Calculations on a two-dimensional (2D) nanosheet of MgMn₂O₈ (space group P3̄m1, No. 164) (3L) with HSEsol yield an electron band mass of 3.37 mₑ.
With HSEsol, we obtain for the (001) surface of InAs (space group P42/mnm) (10.8 Å film) an ionization energy of 5.23 eV. As measured, InAs (F-43m) has an ionisation energy of 5.31 eV (photothreshold).
Calculations on the neutral antimony vacancy in Ga₆PAs₃Sb₂ (space group C222, No. 21) (24 atoms per supercell) with PBEsol (remark: doubtful: it relaxed to a cell whose proportions differ from the given one's by over 8%) yield a M_tot per cell of 0.328 μ_B and a maximum site-projected spin moment of 0.046 μ_B.
Calculations on Ti₅Pt (space group P2/m, No. 10) with PBEsol yield a cell length a of 4.312 angstrom, a cell length b of 3.273 angstrom, a c of 7.104 angstrom, a crystallographic density Dx of 7.550 g/cm³, a mean NN distance of 2.706 angstrom and an average distance from Pt to its 8 nearest neighbors of 2.702 angstrom.
Calculations on Pb substituting for Y (site 2 of 2) in YInO3 (space group P63cm) (1 in 6) with r2SCAN yield a cell length a of 6.306 angstrom, a c of 12.37 angstrom, a mean dopant-site bond length (CN = 7) of 2.452 angstrom and a change in cell volume per atom of 1.058 %.
With PBEsol, we obtain for the (001) surface of scandium sesquitelluride (Sc₂Te₃) (space group Fddd, No. 70) (18.2 Å thick film) (remark: doubtful: the gap is so narrow that the bands may be crossed or inverted) a computed energy band gap of 0.08 eV.
Calculations on ordered Zr₀.₅Hf₀.₅O₂ (space group I4₁/a, No. 88) with r2SCAN yield a bulk elastic modulus of 197 GPa.
With HSE06, we obtain for the (10-10) surface of RhCo2NiAl4 (space group R-3m) (4.7 Å film) a computed energy band gap of 0.00 eV.
Calculations on YAu₂Zn₅ (space group C2/m, No. 12) with PBEsol yield a cell volume per atom of 17.3 Å³/atom.
With HISS, we obtain for Gd substituting for In in AuIn2 (space group Fm-3m) (1 in 16) (remark: doubtful) a DOS near EF (about ±0.4 eV) of 0.284 states/eV per atom.
Calculations on the neutral indium vacancy in Cu₇In (space group Fm3̄m, No. 225) (32 atoms per supercell) with vdW-DF2 yield a DOS near EF (about ±0.4 eV) of 0.326 states/eV per atom.
Calculations on SnMoO₄ (space group I4₁md, No. 109) with PBEsol (remark: not the ground state) yield a net spin moment of 0.31 μB/atom.
Calculations on BaZnCr2O8 (space group R-3) with r2SCAN yield a computed largest Eg near the Fermi energy of 2.909 eV and a computed HOMO-LUMO energy gap ΔEHL of 2.909 eV.
With BLYP, we obtain for thortveitite-type indium pyrosilicate a computed largest Eg near the Fermi energy of 3.082 eV and a computed HOMO-LUMO energy gap ΔEHL of 3.082 eV.
Calculations on the neutral oxygen interstitial in TlMnAlF₆ (space group P312, No. 149) (27 atoms per supercell) with r2SCAN yield a displacement d_max of the most displaced host atom of 1.230 angstrom.
Calculations on CaRh₂GaGe (space group I4mm, No. 107) with r2SCAN+SOC yield a DOS near EF (about ±0.4 eV) of 0.388 states/eV per atom.